Calculated properties

An O atom (of a hydroxyl; neighbours In at 2.12 Å (which has 6 O), In at 2.22 Å (5 O); H at 0.974 Å; 0.97 Å from the defect) at interstitial H (charge -1; as a hydroxyl; nearest metals In at 2.4 Å, In at 2.5 Å, Zn at 2.6 Å, Zn at 2.8 Å and Ga at 3.1 Å) in amorphous InGaZnO4 of low density (5.24 g/cm³) was studied in LAK on r2SCAN geometries (remark: such values missed their lab check; a learned potential made the glass; metals trap two of the electrons, and in HSE06 such forms are almost never as stable as charge +1; includes a lasting rearrangement of the glass; the sign means little, as η is near 1), where its ¹⁷O NMR quadrupolar coupling parameter C_Q equals 5.66 MHz and its EFG asymmetry parameter η equals 0.91.
A silicon vacancy defect (Vac_Si) in alpha-quartz SiO₂ (charge -4, atom: Si with 5 O at 1.66 to 1.85 Å and 1 Si at 2.50 Å, 1.8 Å from the defect) was studied in HSE06 ΔSCF on r2SCAN geometries (remark: such values missed their lab check; an unsure alignment; the frozen core may make Si's shifts 10 to 20% too large), where its ΔE_B(Si 2p) relative to the perfect crystal equals -2.70 eV.